DFT results

Si vacancy decorated with 3 H atoms near the interface of HfSiO₄ on Si(001), 3.1 Å deep in Si, interface 1, top HfSiO₄/Si(001) interface by r2SCAN (remark: one site in one model; includes a wider rearrangement of the stack; the defect moves or rebonds away from this site; not checked against measurements) -> binding energy (positive if bound) relative to 3 separate atoms of interstitial H 7.9 Å into the Si (Fermi level at the VBM of Si) 3.99 eV, binding energy (positive if bound) relative to 3 separate atoms of interstitial H 7.9 Å into the Si (Fermi level at mid-gap of Si) 5.06 eV, binding energy (positive if bound) relative to 3 separate atoms of interstitial H 7.9 Å into the Si (Fermi level at the CBM of Si) 5.00 eV